Computed values

With r²SCAN ΔSCF, we obtain for a Ga atom (neighbours O at 1.84, 1.85, 1.88 and 1.92 Å; nearest metal Ga at 2.94 Å; 2.39 Å from the defect) at an O vacancy (charge +2; the missing O was bonded to 1 In and 3 Ga; nearest metals In at 2.0 Å, Ga at 2.2 Å, Ga at 2.4 Å, Ga at 2.8 Å and Ga at 3.3 Å) in a-In-Ga-O (cation ratio In:Ga = 1:5) (remark: not checked against measurements; a learned potential made the glass; includes a lasting rearrangement of the glass; without the cell's charged background, about 0.2 eV higher per unit of positive charge) a ΔE_B(Ga 2p) with respect to the pristine-film Ga average of 0.68 eV.
With PBEsol ΔSCF on HSE06 geometries, we obtain for a Ga atom (bonded to 4 N at 1.94 to 1.97 Å; 3.0 Å from the defect's centre; 5.9 Å into the GaN from the interface at the Ga face (0001) of GaN) at interstitial H (charge +1; 4.7 Å into the GaN from the interface at the Ga face (0001) of GaN) in a stack of SiO2/GaN (polar faces) (remark: atoms' shifts narrowly missed their lab check; one small model of the interface) a Ga 2p chemical shift relative to the same atom in the absence of the defect of 0.35 eV, an initial-state Ga 2p binding energy shift relative to the same atom in the defect-free structure of 0.35 eV and a final-state (screening) contribution to the Ga 2p binding energy shift relative to the same atom in the defect-free structure of 0.00 eV.